## CuCrIrO6 (P-31c, no. 163)
hybrid DFT (HSE06) results
theoretical min. direct gap: 0.85 eV

## NbSeBr (R3m, no. 160)
hybrid DFT (HSE06) results
theoretical min. direct gap: 1.32 eV

## MnP2O7 (P-1, no. 2)
hybrid DFT (HSE06) results
theoretical min. direct gap: 3.67 eV

## Rb3TlPa2Se6 (C2/m, no. 12)
hybrid DFT (HSE06) results
theoretical min. direct gap: 2.17 eV

## Na3PaTi2S6 (C2/m, no. 12)
hybrid DFT (HSE06) results
theoretical min. direct gap: 1.32 eV

## C26H34I2N6Ni (P-1, no. 2)
hybrid DFT (HSE06) results
theoretical min. direct gap: 3.64 eV
theoretical E_gap with SO coupling: 3.41 eV
theoretical minimum direct band gap with spin-orbit coupling: 3.49 eV

## Sr2Al2SiO7 (P2_1, no. 4)
hybrid DFT (HSE06) results
theoretical min. direct gap: 6.18 eV
theoretical E_gap with SO coupling: 5.97 eV
experimental value: Sr2Al2SiO7 (tetragonal, P-421m): optical gap 5.72 eV (powder, host absorption edge, undoped, diffuse reflectance)

## ordered K1.5Na0.5S (Ibam, no. 72)
hybrid DFT (HSE06) results
theoretical min. direct gap: 3.37 eV
theoretical E_gap with SO coupling: 3.36 eV

## CaPdO(AsO4) (P-1, no. 2)
hybrid DFT (HSE06) results
theoretical min. direct gap: 1.19 eV

## C10H10N4NiS4 (C2/c)
hybrid DFT (HSE06) results
theoretical min. direct gap: 1.76 eV
theoretical E_gap with SO coupling: 1.75 eV

## K4Mo2O6S2·3H2O (C2/c, no. 15)
hybrid DFT (HSE06) results
theoretical min. direct gap: 4.41 eV
theoretical E_gap with SO coupling: 4.38 eV

## LiPtF6 (P-31c, no. 163)
hybrid DFT (HSE06) results
theoretical min. direct gap: 1.23 eV